DFT results

Co1 Mn2 V3 in P4/mmm / SevenNet-0 (machine-learned potential) / shear modulus (VRH average): 34.19 GPa / polycrystalline Young's modulus (Hill): 97.20 GPa / C11: 251.0 GPa / C12: 190.3 GPa / C13: 182.3 GPa / C33: 245.2 GPa
Mo2 Ta2 W3(10-11) surface in R-3m, slab thickness = 11.4 Å / DFT-HSE06 / workfunction: 3.91 eV
Ca2Cr3O8 in C2/m / BEEF-vdW / net magnetic moment μ: 0.46 μ_B/atom
Bi1 Ca1 I1 O2(110) surface in Cmcm, slab thickness = 10.5 Å / SevenNet-l3i5 (machine-learned potential) / E_surf: 0.54 J/m2
Ag2In2Te3S in C2 / PET-MAD-S 1.6 (machine-learned potential) / bulk modulus B0: 42 GPa
Nb6PdGa in Pm-3, neutral Nb-on-Ga antisite, 32-atom cell, from the pure elements / DFT-PBEsol / E_f: 0.59 eV
Cd6 Mg1 S8 Zn1 in Pm / BLYP (remark: doubtful: it includes the strain energy of another functional's geometry) / energy relative to the composition-weighted average of Cd3ZnS4 and Cd3MgS4 in their R3m forms: 0.345 meV atom⁻¹
K2SiH6 (potassium hexahydridosilicate) in P-3m1, neutral Si vacancy, pure-element reservoirs, 54-atom supercell / PET-OMat-S (machine-learned potential) / E_f: 1.74 eV